{"formula": "Ca6 O8 Pb1", "sg": "#225", "xc": "r2SCAN", "E_f [eV/atom]": -2.8}
{"formula": "CaPd4Cu2", "sg": "I4/mmm", "xc": "r2SCAN", "E_f [eV/atom]": -0.3}